* aminated monoclinic HfO2(001), with 3.8 bridging NH2 and 3.8 bridging OH per nm², reaction N-H* + ZnEt2 → N-ZnEt* + C2H6 (first ligand exchange), calculated in a cell of 1.06 square nanometers: r2SCAN+rVV10 length of the newly formed Zn–N bond in the product 1.88 angstrom